Simulation summary

r2SCAN+rVV10 on rev-vdW-DF2 geometries run on clean TiN(100), ordered monolayer of the phosphonic acid C12H27O3P (R-PO(OH)2 → RPO3H* + ½ H2, R = dodecyl), coverage 3.2 molecules nm⁻², 2 per surface cell (remark: this kind of calculation missed its lab check; such changes were mostly too negative) finished: ΔΦ = 0.45 eV